First-principles data

At the HSE06 on r2SCAN geometries level, a Zn atom (bonded to 4 O; 3.72 Å from the defect) at interstitial H (charge -1; as a hydroxyl; nearest metals Zn at 2.4 Å, In at 2.8 Å, In at 2.9 Å, In at 3.0 Å and In at 3.1 Å) in amorphous In-Zn oxide (In:Zn = 2:1) (remark: such values missed their lab check; a learned potential made the glass; metals trap two of the electrons, and in HSE06 such forms are almost never as stable as charge +1) shows a ⁶⁷Zn NMR quadrupolar coupling parameter C_Q of 16.9 MHz. According to PBEsol on HSE06 geometries, Y at the Al position complexed with Y at the Al position in α-aluminum(III) oxide in R-3c (charge +1, spin 1/2, about C1 symmetry, nucleus: Y with 8 O at 2.07 to 3.00 Å, part of the defect, 4.12 Å from the atom with the most spin) (remark: the isotropic part lacks core polarization) has an isotropic hyperfine constant a of yttrium-89 of -4.85 MHz and a ⁸⁹Y dipolar hyperfine coupling constant T (A∥ = A_iso + 2T) of -5.65 MHz. According to r2SCAN+rVV10//rev-vdW-DF2, SiClCH₂CHCH₂_ad → CH₂CHCH₂_ad + SiCl_ad on NiSi(010) (Ni/Si-term., b < a < c) (remark: not checked against measurements) has a reaction energy at infinite separation of the adsorbed species of -0.10 eV. At the HSE06-D3(BJ)//r2SCAN+rVV10 level, the etch step (*O)3SiF + H2O(g) → (*O)2SiF(OH) + *OH (H2O breaking the Si-O back bond; once the site has reacted with 1 HF) on bare α-quartz SiO₂(0001), dangling bonds closed as Si–O–Si bridges (in-plane cell area of 1.44 nm²) (remark: one edge is a state of the slab's back) shows a calculated band gap of the thin slab before the reaction step, including surface states of 7.43 eV, a slab HOMO energy vs. vacuum before the reaction step of -9.56 eV, a vacuum-referenced lowest unoccupied eigenvalue of the slab prior to the step of -2.13 eV, a calculated transition-state bandgap of the thin slab with surface states of 7.27 eV and a calculated thin-slab energy gap with the products still on the surface, taking surface states into account of 7.13 eV.